First-principles data

At the HSE06 on r2SCAN geometries level, an O atom (bonded to 1 In, 2 Ga and 1 Zn at 1.91 to 2.25 Å) in amorphous InGaZnO4 of low density (4.75 g/cm³) (defect-free, quenched sample 7) (remark: such values missed their lab check; a learned potential made the glass) shows a C_Q(¹⁷O) of -3.56 MHz.